Within r2SCAN + spin-orbit coupling, free carriers (electrons) in LuBi2O4Cl (P4/mmm, tetragonal) is found to have a Seebeck coefficient (1e+18 cm⁻³ doping, 300 K) of -347 uV/K, a Seebeck coefficient (1e+19 cm⁻³ doping, 300 K) of -163 uV/K and a Seebeck coefficient (1e+20 cm⁻³ doping, 300 K) of -47 uV/K.
Within r2SCAN, La3BO3N2 (Pnma) (remark: without LO-TO splitting) is found to have a highest optical phonon frequency at Γ of 1189 cm-1.
Within r2SCAN, AlAs3O9 (Cc) (remark: signs depend on the cell's orientation) is found to have an e31 component of the piezoelectric stress tensor of -0.02 C m⁻², an e32 component of the piezoelectric stress tensor of -0.15 C m⁻², an e33 component of the piezoelectric stress tensor of 0.03 C m⁻² and an e35 component of the piezoelectric stress tensor of 0.08 C m⁻².
Within r2SCAN, Ca3Ga2N4 (C2/m) (at 300 K) is found to have a median MFP of heat-carrying phonons of 49 nm, a median group velocity of heat-carrying phonons of 3.9 km s⁻¹ and a median relaxation time τ of the heat carriers of 11 ps.
Within r2SCAN, Y3TaO7 (P-1) is found to have an Y RMS displacement per axis at 0 K of 0.035 Å, a Ta RMS displacement per axis at 0 K of 0.027 Å and an O RMS displacement per axis at 0 K of 0.057 Å.
Within r2SCAN + spin-orbit coupling, free carriers (electrons) in hafnium carbodiimide (Pbcn, orthorhombic) is found to have a Seebeck coefficient (1e+18 cm⁻³ doping, 900 K) of -745 uV/K, a Seebeck coefficient (1e+19 cm⁻³ doping, 900 K) of -547 uV/K, a Seebeck coefficient (1e+20 cm⁻³ doping, 900 K) of -352 uV/K and a Seebeck coefficient (1e+21 cm⁻³ doping, 900 K) of -171 uV/K.
Within r2SCAN, KLiSO4 (P63) is found to have a maximum phonon wavenumber of 1202 cm-1, a frequency of the highest longitudinal optical (LO) mode at the Γ point of 1202 cm-1, a mean phonon frequency of 456 cm-1, a ΘD from the first moment of the phonon DOS of 875 K, a largest phonon DOS gap of 359 cm-1 and a ZPVE of 84.8 meV per atom.
Within r2SCAN, Ca3Si2O7 (Ima2) (at 600 K) is found to have a κL along a of 1.5 W/mK, a κ_lat (b axis) of 1.6 W/mK and a κL along c of 1.6 W/mK.
ordered Ga0.875Al0.125P (F-43m, cubic) (for T = 600 K) was studied in r2SCAN, where its wavenumber below which vibrational modes carry 50% of the heat current equals 55 cm-1 and its wavenumber below which vibrational modes carry 90% of the heat current equals 101 cm-1.
Within r2SCAN+rVV10, In4As3P (Pmm2) (at 300 K) is found to have a κ_lat of 28 W/mK, a phonon thermal conductivity of the isotopically pure crystal of 28 W/mK, a phonon thermal conductivity κph in grains of size 100 nm of 6.5 W/mK, a lattice contribution to the thermal diffusivity of 19 mm²/s, an isochoric heat capacity Cv of 1.42 MJ/(m³ K) and a heat-capacity-weighted mean anharmonic linewidth relative to frequency (%) of 0.89.
Within r2SCAN, ZnHfN2 (I41/amd, tetragonal) is found to have a cell volume per atom of 11.3 A^3/atom.
Free carriers (electrons) in Cd(H2PO3)2·H2O (P-1, triclinic) was studied in r2SCAN + spin-orbit coupling, where its Seebeck coefficient (1e+18 cm⁻³ doping, 900 K) equals -708 uV/K, its Seebeck coefficient (1e+19 cm⁻³ doping, 900 K) equals -510 uV/K, its Seebeck coefficient (1e+20 cm⁻³ doping, 900 K) equals -311 uV/K and its Seebeck coefficient (1e+21 cm⁻³ doping, 900 K) equals -113 uV/K.
InGeNbO6 (P42nm, tetragonal) was studied in HSE06, where its high-frequency dielectric constant equals 4.53, its index of refraction (n) equals 2.13, its birefringence δ equals 0.087, its reflectance in the transparent region below the gap equals 0.130 and its αe equals 13.1 Å³ per formula unit.
Within HSE06 + spin-orbit coupling, free carriers (electrons) in tungsten trioxide (Pnma, orthorhombic) is found to have a Seebeck coefficient (1e+18 cm⁻³ doping, 300 K) of -409 uV/K, a Seebeck coefficient (1e+19 cm⁻³ doping, 300 K) of -240 uV/K, a Seebeck coefficient (1e+20 cm⁻³ doping, 300 K) of -163 uV/K and a Seebeck coefficient (1e+21 cm⁻³ doping, 300 K) of -48 uV/K.
Holes in BaAl2Si2O8 (P-3) was studied in r2SCAN + spin-orbit coupling (remark: The holes are so heavy that they may hop rather than move in bands, which the calculation assumes), where its Seebeck coefficient (1e+18 cm⁻³ doping, 600 K) equals 869 uV/K, its Seebeck coefficient (1e+19 cm⁻³ doping, 600 K) equals 671 uV/K, its Seebeck coefficient (1e+20 cm⁻³ doping, 600 K) equals 473 uV/K and its Seebeck coefficient (1e+21 cm⁻³ doping, 600 K) equals 275 uV/K.
Within r2SCAN, Y2Fe2Si2C (C2/m, monoclinic) is found to have an RMS atomic displacement (Y, a axis, 298 K) of 0.068 Å, a root mean square displacement (RMSD) of Y along the crystallographic b axis at 298 K of 0.067 Å, an rms thermal displacement of Y atoms parallel to c at 298 K of 0.066 Å, an RMS atomic displacement (Fe, a axis, 298 K) of 0.062 Å, a root mean square displacement (RMSD) of Fe along the crystallographic b axis at 298 K of 0.061 Å and an rms thermal displacement of Fe atoms parallel to c at 298 K of 0.069 Å.
MgCd2ZnTe4 (I-4) was studied in r2SCAN+rVV10 and r2SCAN, where its elastic stiffness constant C16 equals -0.1 GPa.
Within r2SCAN, FeAl2Se3S (P1, triclinic) (for T = 600 K) is found to have a wavenumber below which vibrational modes carry 50% of the heat current of 40 cm-1 and a wavenumber below which vibrational modes carry 90% of the heat current of 88 cm-1.
Within r2SCAN+U, rhombohedral FeF3 (R-3c) (at 300 K) is found to have a κL along a of 5.6 W/mK, a κ_lat (b axis) of 5.6 W/mK and a κL along c of 8.3 W/mK.
ordered W0.5Mo0.5Se2 (P-6m2, hexagonal) was studied in r2SCAN + spin-orbit coupling (remark: The undoped crystal's own electrons and holes change the coefficient by 10 μV/K or more up to 10¹⁸ per cm³ at 900 K, and the second set's often at heavier doping and lower temperature too. Those values hang on the gap, and on giving electrons and holes the same relaxation time. r2SCAN usually makes a gap too narrow. HSE06 gives these bands a gap of 1.30 eV), where its intrinsic Seebeck coefficient at 600 K equals -162 uV/K and its intrinsic Seebeck coefficient at 900 K equals -88 uV/K.
Within r2SCAN, Li2Ga2GeS6 (Fdd2, orthorhombic) is found to have a peak electromechanical coupling k² of the shear thickness mode of 5.5 %, a highest e31,f under substrate clamping of 0.30 C m⁻² and a largest piezoelectric energy harvesting (PEH) figure of merit of 1.1 GPa.
BaPt(PO4)2 (C2/m, monoclinic) was studied in r2SCAN, where its static dielectric constant equals 8.8.
Within r2SCAN+U, Ba3MnHf2O9 (P-3m1, trigonal) (for T = 600 K) is found to have a κ_lat of 4.0 W/mK, a phonon thermal conductivity of the isotopically pure crystal of 4.0 W/mK, a phonon thermal conductivity κph in grains of size 100 nm of 3.0 W/mK, a lattice contribution to the thermal diffusivity of 1.4 mm²/s, an isochoric heat capacity Cv of 2.89 MJ/(m³ K) and a heat-capacity-weighted mean anharmonic linewidth relative to frequency (%) of 3.3.
Within r2SCAN + spin-orbit coupling, holes in Sr5P4 (Cmce) (remark: The undoped crystal's own electrons and holes change the coefficient by 10 μV/K or more up to 10¹⁸ per cm³ at 900 K, and the second set's often at heavier doping and lower temperature too. Those values hang on the gap, and on giving electrons and holes the same relaxation time. r2SCAN usually makes a gap too narrow. HSE06 gives these bands a gap of 1.49 eV) is found to have a max. power factor/τ (T = 300 K) of 6.8 ×10¹⁰ W/(m K² s), a max. power factor/τ (T = 600 K) of 13 ×10¹⁰ W/(m K² s) and a max. power factor/τ (T = 900 K) of 17 ×10¹⁰ W/(m K² s).
Within r2SCAN, GaSnIrS2 (Cm) is found to have a max. EO coefficient rij of 5.40 pm/V, a maximum electro-optic figure of merit n³r of 197 pm/V and a largest n³r divided by the dielectric constant along the field of 13.1 pm/V.
Within r2SCAN and HSE06, GdMoO4F (P21/c, monoclinic) is found to have a high-frequency dielectric constant of 3.37, a lattice contribution to the permittivity ε_latt of 6.84, an index of refraction (n) of 1.84, a birefringence δ of 0.045, a reflectance in the transparent region below the gap of 0.087 and an αe of 10.7 Å³ per formula unit.
copper(II) tantalate (P-1, triclinic) (for T = 600 K) was studied in r2SCAN, where its κL along a equals 5.8 W/mK, its κ_lat (b axis) equals 5.3 W/mK and its κL along c equals 4.7 W/mK.
Within HSE06, SrZnCl4 (I41/a, tetragonal) is found to have a high-frequency dielectric constant of 2.96, an index of refraction (n) of 1.72, a birefringence δ of 0.018, a reflectance in the transparent region below the gap of 0.070 and an αe of 14.1 Å³ per formula unit.
Ba3Fe2Ge4O14 (C2, monoclinic) was studied in r2SCAN+U and HSE06, where its centre of the most intense infrared absorption band equals 616 cm-1, its intensity of the strongest IR band equals 1957 km/mol, its total intensity of the IR-active modes equals 15751 km/mol and its highest longitudinal-optic (LO) polar mode frequency equals 857 cm-1.
The Y 3d core level of β-yttrium fluoride (reference: yttrium, in space group 194) was studied in r2SCAN, where its VBM-referenced binding energy (BE) equals 154.81 eV, its ΔBE equals -0.99 eV, its initial-state term of the binding energy shift ΔEB equals -4.33 eV and its screening contribution to the core-level shift equals 3.34 eV.
Within r2SCAN, α-zinc metaphosphate (C2/c, monoclinic) is found to have an electron Fröhlich parameter αe of 2.20, an e⁻ polaron binding energy of 157 meV, a polaron-renormalized electron effective mass of 0.73 m_0 and an average LO phonon energy of 69 meV.
lanthanum hypophosphite (P-1, triclinic) was studied in r2SCAN, where its specific heat cv at 298 K equals 0.621 J g⁻¹ K⁻¹.